- intermetallic BaZn5 in Cmcm, orthorhombic: the learned potential PET-MAD, at its own relaxed structure and not DFT's equilibrium volume predicted by a machine-learned interatomic potential 19.51 Å³/atom, MLFF-predicted E_form after MLFF relaxation -0.274 eV atom⁻¹, formation energy with respect to competing phases, with relaxations and energies from the same ML interatomic potential -38 meV/atom
- gadolinium zinc oxide GdZn3O4 in P3, trigonal: the learned potential PET-OMATPES, at its own relaxed structure and not DFT's equilibrium volume predicted by a machine-learned interatomic potential 13.40 Å³/atom, MLFF-predicted E_form after MLFF relaxation -2.087 eV atom⁻¹, formation energy with respect to competing phases, with relaxations and energies from the same ML interatomic potential 95 meV/atom
- intermetallic BaTa5Ni3 in C2/m, monoclinic: the learned potential PET-OMat, at its own relaxed structure and not DFT's equilibrium volume predicted by a machine-learned interatomic potential 21.92 Å³/atom, MLFF-predicted E_form after MLFF relaxation -0.155 eV atom⁻¹, formation energy with respect to competing phases, with relaxations and energies from the same ML interatomic potential 67 meV/atom
- AuSi in Cmcm: the learned potential PET-MAD, at its own relaxed structure and not DFT's equilibrium volume predicted by a machine-learned interatomic potential 27.29 Å³/atom, MLFF-predicted E_form after MLFF relaxation 0.271 eV atom⁻¹, formation energy with respect to competing phases, with relaxations and energies from the same ML interatomic potential 273 meV/atom
- tantalum nitride Ta3N in I4/mmm, tetragonal: the learned potential PET-MAD, at its own relaxed structure and not DFT's equilibrium volume predicted by a machine-learned interatomic potential 14.66 Å³/atom, MLFF-predicted E_form after MLFF relaxation -0.656 eV atom⁻¹, formation energy with respect to competing phases, with relaxations and energies from the same ML interatomic potential 117 meV/atom
- hafnium iron arsenide HfFeAs2 in Pnma, orthorhombic: the learned potential PET-OMATPES, at its own relaxed structure and not DFT's equilibrium volume predicted by a machine-learned interatomic potential 18.30 Å³/atom, MLFF-predicted E_form after MLFF relaxation -0.506 eV atom⁻¹, formation energy with respect to competing phases, with relaxations and energies from the same ML interatomic potential 129 meV/atom
- SrAlO2F in P2_1/m, monoclinic: the learned potential PET-MAD, at its own relaxed structure and not DFT's equilibrium volume predicted by a machine-learned interatomic potential 12.77 Å³/atom, MLFF-predicted E_form after MLFF relaxation -3.532 eV atom⁻¹, formation energy with respect to competing phases, with relaxations and energies from the same ML interatomic potential 92 meV/atom
- Rh3Se2O8 in R-3m, rhombohedral: the learned potential PET-MAD, at its own relaxed structure and not DFT's equilibrium volume predicted by a machine-learned interatomic potential 13.30 Å³/atom, MLFF-predicted E_form after MLFF relaxation -0.639 eV atom⁻¹, formation energy with respect to competing phases, with relaxations and energies from the same ML interatomic potential 197 meV/atom